crystal & space group & method & shear modulus [GPa] & Young's modulus [GPa] & Poisson ratio & density [g/cm³] & hydrostatic bulk modulus [GPa] & universal anisotropy index \\
\hline
CaNi2Zn3 & P6/mmm & DFT (r2SCAN) & 40.6 & 107 & 0.32 & 6.37 & 97.6 & 0.04 \\
Sc6Ni5 & Immm & DFT (r2SCAN) & 40.1 & 106 & 0.32 & 5.08 & 99.0 & 0.17 \\
Ba5AgIn4 & P4/mmm & DFT (r2SCAN) & 14.1 & 35.6 & 0.26 & 5.50 & 24.9 & 0.95 \\
Ni2IrSi & Fmmm & DFT (r2SCAN) & 103 & 272 & 0.32 & 12 & 255 & 0.10 \\